Calculated properties

When hcp Ru (10-12)[1-210] symmetric tilt grain boundary containing Mg (solute on the Ru site 3.4 Å away from the interface plane, boundary area of 0.69 nm² per solute atom) is calculated with r²SCAN (remark: this method missed its lab check), the E$_{seg}$ relative to a substitutional site in bulk Ru (negative if bound) is -0.31 eV.